lanthanum cerium promethium nitride LaCe₃Pm₂N₆ (No. 12) by r2SCAN -> net magnetic moment excluding Pm 4f moments 0.00 μB per formula unit
promethium gadolinium vanadium oxide PmGdV₂O₈ (No. 119) by r2SCAN -> net magnetic moment excluding Pm 4f moments 7 μB per formula unit, magnetic polarization J without the 4f moments of promethium 0.49 T
PmCeO₂I₂ (No. 99) by r2SCAN+rVV10 -> net magnetic moment excluding Pm 4f moments 1 μB per formula unit, magnetic polarization J without the 4f moments of promethium 0.077 T
potassium cerium promethium selenide K₃CePm₂Se₆ (No. 12) by r2SCAN+rVV10 -> net magnetic moment excluding Pm 4f moments 1 μB per formula unit, magnetic polarization J without the 4f moments of promethium 0.032 T